Computed values

the reaction RuCl2(CO)3* + Zn* → RuCl(CO)3* + ZnCl* on Ru(0001) was studied in harmonic transition-state theory on RPBE//rev-vdW-DF2 (remark: a ligand is bound by another atom than usual; only an estimate, as no saddle converged), where its 300 °C reverse rate constant per site at unit coverages, log10(k/s⁻¹) equals 4.9. Ga-site Ti (TiGa) in ZB gallium arsenide (charge 0, spin 1/2, about D2d symmetry, nucleus: Ti with 4 As at 2.51 to 2.52 Å, part of the defect and with the most spin) was studied in PBEsol on HSE06 geometries (remark: a mean over unlike nuclei or directions; another electronic state than HSE06's), where its atomic spin population (Voronoi partitioning) equals 0.885 electrons. the reaction Ir(C2H4)2(Cp)* → Ir(C2H4)(Cp)* + C2H4* on Ir(111) precovered with 7.4 O per nm² (1.61 nm² cell) was studied in harmonic transition-state theory on rev-vdW-DF2 (remark: this method missed its lab check on clean surfaces' barriers; the barrier may be far too high, as the path may not begin at the reactant's lowest pose; DFT didn't follow the whole path; may be too fast, as any rise to the separated fragments isn't counted), where its log10 of the forward rate coefficient in s⁻¹ at 200 °C equals 0.2, its log10 of the forward rate coefficient in s⁻¹ at 300 °C equals 2.6 and its log10 of the forward rate coefficient in s⁻¹ at 400 °C equals 4.3. An O atom (bonded to 4 In; 3.17 Å from the defect) at an O vacancy (charge 0; the missing O was bonded to 4 In; nearest metals In at 2.0 Å, In at 2.1 Å, In at 2.5 Å, In at 2.7 Å and Ga at 3.4 Å) in amorphous indium gallium zinc oxide with an atomic ratio of In:Ga:Zn = 4:1:1 was studied in LAK on r2SCAN geometries (remark: such values missed their lab check; a learned potential made the glass), where its ¹⁷O quadrupolar coupling constant C_Q equals 2.66 MHz. Within collision-limit rate theory on PBE0-D3(BJ)//ωB97X-D3(BJ), the homogeneous gas reaction in which Hf(CH₃O)(CH₃)₃ and Al(CH₃)₃ swap ligands to yield Hf(CH₃)₄ and Al(CH₃O)(CH₃)₂ (remark: not checked against measurements; no saddle was found, and the real rate may be far lower) is found to have a log10 of an upper limit on the rate constant (cm³ molecule⁻¹ s⁻¹) at 100 °C in the high-pressure limit of -17.3, a log10 of an upper limit on the rate constant (cm³ molecule⁻¹ s⁻¹) at 200 °C in the high-pressure limit of -15.6, a log10 of an upper limit on the rate constant (cm³ molecule⁻¹ s⁻¹) at 300 °C in the high-pressure limit of -14.4 and a log10 of an upper limit on the rate constant (cm³ molecule⁻¹ s⁻¹) at 400 °C in the high-pressure limit of -13.6. Within hybrid DFT (HSE06), Zn on Si's site next to interstitial Na in diamond cubic Si (Fd-3m) (charge 0, spin 1/2, about Cs symmetry, nucleus: Zn with 4 Si at 2.29 to 2.71 Å and 1 Na at 2.50 Å, part of the defect, 2.71 Å from the atom with the most spin) (remark: probably depends on the cell's size) is found to have a CQ(⁶⁷Zn) of 40.5 MHz, an EFG asymmetry parameter η of 0.60, an atomic spin population (Voronoi partitioning) of 0.097 electrons, an integrated s spin density inside the atomic PAW sphere of -0.001 electrons, a Np↑ − Np↓ in the atom's PAW sphere of 0.036 electrons and a d contribution to the site's PAW-sphere spin magnetisation of 0.009 electrons. The mean spectrum of 8 random O atoms in a-In-Zn-O (cation ratio In:Zn = 1:2) (pristine structure from quench run 3, 1 eV line broadening, absolute energy scale set by the measured peak of ZnO) was studied in r2SCAN with a full core hole (remark: not checked against measurements; a learned potential made the glass), where its O K-edge absorption cross section at the 1st of 2 peaks equals 1.01 Mb and its O K-edge XAS peak cross-section (peak 2 of 2) equals 0.72 Mb. Within rev-vdW-DF2, Co(CO)₃_ad → Co(CO)₂_ad + CO_ad on Co-precovered CoSi₂(111) (Si-term., 2.7 Co_ad/nm²) (lateral cell area: 1.12 nm²) is found to have a stretched Co-C bond length in the TS geometry (bond breaking) of 2.11 Å, a transition-state imaginary-mode wavenumber with immobile slab atoms, sign dropped of 139 cm⁻¹, a net atomic Bader charges summed over the adsorbate in the transition state of -0.46 e and a ZPE difference between transition state and initial state of 0.01 eV.